When Fe2Co3 (space group I4/mmm) is calculated with r²SCAN, the shear modulus is 122 GPa and the Young's modulus is 304 GPa.
We ran r²SCAN on Na2Ta4O11 (space group R-3c) and found that its shear modulus is 57.9 GPa and its Young's modulus is 156 GPa.
We ran r²SCAN on Sr2GeS4 (space group P2_1/m) and found that its shear modulus is 15 GPa and its Young's modulus is 39 GPa.
We ran r²SCAN on perovskite yttrium chromite and found that its shear modulus is 106 GPa and its Young's modulus is 271 GPa.
When NdBr2Cl (space group Pm) is calculated with r2SCAN+rVV10, the shear modulus is 19 GPa and the Young's modulus is 50 GPa.
We ran r²SCAN on SnAuPr (space group P6_3mc) and found that its shear modulus is 42 GPa and its Young's modulus is 107 GPa.
When LaCa2GeN (space group P4/mmm) is calculated with r²SCAN, the shear modulus is 55 GPa and the Young's modulus is 131 GPa.
When SnMgTl2Te4 (space group I-42m) is calculated with r2SCAN+rVV10, the shear modulus is 15 GPa and the Young's modulus is 37 GPa.
When In3CuP2Te2 (space group P-4m2) is calculated with r²SCAN, the shear modulus is 27 GPa and the Young's modulus is 70 GPa.
We ran r²SCAN on MnMoHf (space group Imma) and found that its shear modulus is 73 GPa and its Young's modulus is 191 GPa.
We ran r²SCAN on SnLa2Se (space group I4_1/amd) and found that its shear modulus is 33 GPa and its Young's modulus is 82 GPa.
When InPd2Te (space group P-6m2) is calculated with PBEsol, the shear modulus is 29 GPa and the Young's modulus is 81 GPa.